First-principles data

1. monoclinic HfO2 in P21/c, P on O's site, charge +2, spin 1/2, on the O site with 3 Hf at a mean 2.08 Å, about C1 symmetry: DD-PBE0 on HSE06 geometries (remark: this charge is never the stable one) combined contribution of all hafnium atoms to the net spin magnetisation 0.14 electrons, combined contribution of all oxygen atoms to the net spin magnetisation 0.30 electrons, combined contribution of all phosphorus atoms to the net spin magnetisation 0.56 electrons
2. monoclinic ordered Hf₀.₅Zr₀.₅O₂ in Pc, complex formed by the O vacancy and a N atom occupying an O lattice site, polar orthorhombic phase, Hf and Zr in alternate (001) planes, charge 0, spin 1/2, on the O site with 1 Hf and 2 Zr at a mean 2.11 Å and the O site with 2 Hf and 2 Zr at a mean 2.19 Å, about C1 symmetry: r2SCAN on HSE06 geometries combined contribution of all hafnium atoms to the net spin magnetisation 0.19 electrons, combined contribution of all nitrogen atoms to the net spin magnetisation 0.06 electrons, combined contribution of all oxygen atoms to the net spin magnetisation 0.29 electrons, combined contribution of all zirconium atoms to the net spin magnetisation 0.46 electrons
3. zircon-type HfSiO₄, Hf vacancy, charge state +2, total spin 1, approximate point group C2: HSE06 (remark: the state is in doubt) combined contribution of all hafnium atoms to the net spin magnetisation -0.02 electrons, combined contribution of all oxygen atoms to the net spin magnetisation 2.03 electrons, combined contribution of all silicon atoms to the net spin magnetisation -0.01 electrons
4. diamond cubic Si in Fd-3m, interstitial Hf, charge +1, spin 3/2, about Td symmetry: HSE06 combined contribution of all hafnium atoms to the net spin magnetisation 0.81 electrons, combined contribution of all silicon atoms to the net spin magnetisation 2.19 electrons